Calculated properties

compound & case & theory & mean in-plane Young's modulus of the sheet [N/m] \\
\hline
ordered InTe0.5Se0.5 & two-dimensional structure & PET-OMAD-S (machine-learned potential) & 41.02 \\
niobium ditelluride & two-dimensional structure & PET-OMat-S (machine-learned potential) & 28.26 \\